Calculated properties

## zirconium titanium oxide (ZrTi$_{2}$O$_{6}$) (No. 5), -0.75% biaxial strain in the (100) plane
GGA-PBEsol results
m$_{e}$*: 1.29 m_0

## titanium oxide (TiO$_{2}$) (No. 227)
GGA-PBE results
m$_{e}$*: 0.91 m_0
measured: TiO2 (anatase, I41/amd): electron mass 1 m_e (approximate)

## scandium copper gallium oxide (ScCu$_{2}$GaO$_{4}$) (No. 164)
SCAN results
m$_{e}$*: 0.50 m_0

## ordered Ga$_{0.4}$Al$_{0.6}$Sb (No. 44), -0.75% biaxial strain in the (100) plane
GGA-PBEsol results
m$_{e}$*: 0.15 m_0